Calculations on the etch reaction PbF2(s) + 2 pyridine(g) → PbF2(py)2(g) (py = pyridine) of bulk PbF2 [Fm-3m] with ωB97M-V//r²SCAN+rVV10 (remark: only r2SCAN+rVV10 has a lab check's verdict) yield an overall reaction energy per removed atom of 1.00 eV.

Calculations on the reaction Zn* + 2 F* + iPrOH(g) → Zn vacancy + ZnF(OiPr)(g) + HF(g) at a top Zn atom (originally bonded to 5 F) on ZnF2 (110) (1.65 nm² cell) with r²SCAN+rVV10 (remark: this method missed its lab check on which materials etch) yield an overall reaction energy per removed atom of 4.29 eV.

Calculations on the reaction La* + 3 F* + 2 Hdmae(g) → La vacancy + LaF(dmae)2(g) + 2 HF(g) (dmae = 2-dimethylaminoethoxide) at a top La atom (originally bonded to 9 F) on LaF3 (0001) (1.33 nm² cell) with r²SCAN+rVV10 (remark: this method missed its lab check on which materials etch) yield an overall reaction energy per removed atom of 6.57 eV.

Calculations on the reaction Y* + 3 F* + 2 HCOOH(g) → Y vacancy + YF(HCOO)2(g) + 2 HF(g) at a top Y atom (originally bonded to 8 F) on YF3(010) (1.66 nm² cell) with RPBE//r²SCAN+rVV10 (remark: r2SCAN+rVV10 missed its lab check on which materials etch) yield an overall reaction energy per removed atom of 3.26 eV.

With HSE06-D3(BJ)//r²SCAN+rVV10, we obtain for the reaction Co* + 2 F* + Hacac(g) → Co vacancy + CoF(acac)(g) + HF(g) at a top Co atom (originally bonded to 5 F) on CoF2 (110) (1.25 nm² cell) (remark: r2SCAN+rVV10 missed its lab check on which materials etch) an overall reaction energy per removed atom of 3.40 eV.

With rev-vdW-DF2//r²SCAN+rVV10, we obtain for the etch reaction CrF3(s) + 2 HNMe2(g) → CrF(NMe2)2(g) + 2 HF(g) of bulk CrF3 [R-3c] (remark: only r2SCAN+rVV10 has a lab check's verdict) an overall reaction energy per removed atom of 3.45 eV.

With RPBE//r²SCAN+rVV10, we obtain for the reaction Hf* + 4 F* + 2 Hacac(g) → Hf vacancy + HfF2(acac)2(g) + 2 HF(g) at a top Hf atom (originally bonded to 6 F; already out on the surface, 6.3 Å from its lattice site) on HfO2(-111) (monoclinic, fluorinated surface, 18.3 F/nm²) (in a rebuilt form of the surface, 1.31 nm² cell) (remark: r2SCAN+rVV10 missed its lab check on which materials etch; the surface has many rebuilt forms, and lower ones may exist; the surface is metastable, as it has a lower form) an overall reaction energy per removed atom of 1.08 eV.

Calculations on the etch reaction Ni(s) + 2 HCl(g) + 2 PMe3(g) → NiCl2(PMe3)2(g) + H2(g) of bulk Ni [Fm-3m] with rev-vdW-DF2//r²SCAN+rVV10 (remark: only r2SCAN+rVV10 has a lab check's verdict; another spin state is close in energy) yield an overall reaction energy per removed atom of -2.04 eV.

Calculations on the etch reaction NiO(s) + 2 HCl(g) + PMe3(g) → NiCl2(PMe3)(g) + H2O(g) of bulk NiO [Fm-3m] with ωB97M-V//r²SCAN+rVV10 (remark: only r2SCAN+rVV10 has a lab check's verdict; a structure isn't fully relaxed; another spin state is close in energy) yield an overall reaction energy per removed atom of -0.23 eV.

Calculations on the etch reaction MnCl2(s) + 2 iPrOH(g) → Mn(OiPr)2(g) + 2 HCl(g) of bulk MnCl2 [R-3m] with HSE06-D3(BJ)//r²SCAN+rVV10 (remark: only r2SCAN+rVV10 has a lab check's verdict) yield an overall reaction energy per removed atom of 4.25 eV.

With r²SCAN+rVV10, we obtain for the reaction Cd* + 2 F* + 2 Sn(acac)2(g) → Cd vacancy + Cd(acac)2(g) + 2 SnF(acac)(g) at a top Cd atom (originally bonded to 7 F) on CdF2 (111) (1.50 nm² cell) (remark: this method missed its lab check on which materials etch) an overall reaction energy per removed atom of 3.51 eV.

With ωB97M-V//r²SCAN+rVV10, we obtain for the etch reaction LiF(s) + 2 THF(g) → LiF(THF)2(g) of bulk crystalline LiF [Fm-3m] (remark: only r2SCAN+rVV10 has a lab check's verdict) an overall reaction energy per removed atom of 1.29 eV.

Calculations on the reaction Cu* + 2 Cl* + CNCH3(g) → Cu vacancy + CuCl2(CNCH3)(g) at a top Cu atom (originally bonded to 4 Cl) on CuCl2 (001) (1.67 nm² cell) with r²SCAN+rVV10 (remark: not checked against measurements; a lower magnetic state may exist) yield an overall reaction energy per removed atom of 2.14 eV.

Calculations on the etch reaction CoO(s) + 2 Hacnac(g) → Co(acnac)2(g) + H2O(g) (acnac = 4-iminopent-2-en-2-olate) of bulk crystalline CoO [Fm-3m] with r²SCAN+rVV10 (remark: another spin state is close in energy) yield an overall reaction energy per removed atom of -0.02 eV.

With r²SCAN+rVV10, we obtain for the reaction Hf* + 4 F* + 2 NH3(g) → Hf vacancy + HfF4(NH3)2(g) at a top Hf atom (originally bonded to 6 F) on glassy HfOF2 (1.39 nm² cell) (remark: not checked against measurements; one site of one small amorphous model) an overall reaction energy per removed atom of 0.91 eV.

With r²SCAN+rVV10, we obtain for the etch reaction LaCl3(s) + H(Me2amd)(g) → LaCl2(Me2amd)(g) + HCl(g) (Me2amd = N,N'-dimethylacetamidinate) of bulk crystalline LaCl3 [P63/m] an overall reaction energy per removed atom of 3.66 eV.

Calculations on the reaction Al* + 3 F* + CH3COOH(g) → Al vacancy + AlF2(CH3COO)(g) + HF(g) at a top Al atom (originally bonded to 3 F and 3 O) on fluorinated α-Al2O3(0001) with 10.2 F/nm² (in a rebuilt form of the surface, 1.37 nm² cell) with r²SCAN+rVV10 (remark: this method missed its lab check on which materials etch; the surface has many rebuilt forms, and lower ones may exist) yield an overall reaction energy per removed atom of 4.30 eV.

Calculations on the etch reaction MgO(s) + 2 HCl(g) + 2 NMe3(g) → MgCl2(NMe3)2(g) + H2O(g) of bulk crystalline MgO [Fm-3m] with rev-vdW-DF2//r²SCAN+rVV10 (remark: only r2SCAN+rVV10 has a lab check's verdict) yield an overall reaction energy per removed atom of -1.12 eV.

With ωB97M-V//r²SCAN+rVV10, we obtain for the etch reaction CuCl(s) + PEt3(g) → CuCl(PEt3)(g) of bulk crystalline CuCl [F-43m] (remark: only r2SCAN+rVV10 has a lab check's verdict) an overall reaction energy per removed atom of 0.03 eV.

With rev-vdW-DF2//r²SCAN+rVV10, we obtain for the etch reaction MgF2(s) + N2H4(g) → MgF2(N2H4)(g) of bulk crystalline MgF2 [P42/mnm] (remark: only r2SCAN+rVV10 has a lab check's verdict) an overall reaction energy per removed atom of 2.55 eV.

Calculations on the reaction Ag* + Cl* + HCOOH(g) → Ag vacancy + Ag(HCOO)(g) + HCl(g) at a top Ag atom (originally bonded to 4 Cl) on AgCl(100) (1.81 nm² cell) with RPBE//r²SCAN+rVV10 (remark: r2SCAN+rVV10 missed its lab check on which materials etch; the whole slab distorted, so it may not be the real surface) yield an overall reaction energy per removed atom of 1.60 eV.

With ωB97M-V//r²SCAN+rVV10, we obtain for the reaction Al* + 3 F* + 3 HCOOH(g) → Al vacancy + Al(HCOO)3(g) + 3 HF(g) at a top Al atom (originally bonded to 6 F) on α-AlF3(01-12) at its sixfold site (1.92 nm² cell) (remark: r2SCAN+rVV10 missed its lab check on which materials etch) an overall reaction energy per removed atom of 5.34 eV.

With RPBE//r²SCAN+rVV10, we obtain for the reaction Ga* + 3 F* + 2 CO(g) → Ga vacancy + GaF3(CO)2(g) at a top Ga atom (originally bonded to 5 F) on GaF3(01-12) at its fivefold site (2.01 nm² cell) (remark: not checked against measurements) an overall reaction energy per removed atom of 1.80 eV.

Calculations on the reaction La* + 3 HCl(g) + CO(g) → La vacancy holding 3 H + LaCl3(CO)(g) at a top La atom (originally bonded to 6 O) on bare hexagonal La2O3(0001) (1.20 nm² cell) with rev-vdW-DF2//r²SCAN+rVV10 (remark: not checked against measurements) yield an overall reaction energy per removed atom of -1.36 eV.